Calculated properties

formula  symmetry  system  method  remark  result
CuK2Se4V  Fddd  (100) surface plane, film thickness 5.5 Å  LDA  -  highest spin magnetic moment among all atomic sites 2.612 Bohr magnetons
K5LiAs2  R-3m  -  PBEsol  doubtful  hole effective mass (harmonic mean over directions) 1.938 m0
CuGa8Mg2  Cmmm  aluminum-on-gallium substitution (Al_Ga) (site 2 of 3), 1/24 substitution  r²SCAN  -  average DOS within approximately ±0.4 eV of the Fermi level 0.327 states/eV per atom
CrFeSi  F-43m  (110) surface, 13.1 Å film  HSE06  doubtful: it includes the strain energy of another functional's geometry  surface energy 3.1 J/m²
PdZn5  P-62m  (10-10) surface plane, film thickness 4.1 Å  PBEsol  -  work function Φ 3.9 eV
AgP2F12  P-1  -  rVV10  doubtful: the average over energy may be far from the value at the Fermi level itself, and can even change the other way  average DOS within approximately ±0.4 eV of the Fermi level 0.222 states/eV per atom
PdTa8  I4/mmm  (100) surface plane, film thickness 9.6 Å  r²SCAN  -  work function Φ 3.8 eV
Al4As5In3P2  Cm  -  PBEsol  -  bulk modulus B_0 68 GPa